Calculations on Zn7S3Te4 [Imm2, #44] with r2SCAN yield a cell parameter a of 4.111 Å, a lattice constant b of 28.98 Å, a cell length c of 5.742 Å, a crystallographic density Dx of 5.167 g/cm3 and an average distance from each atom to its closest neighbor of 2.456 Å.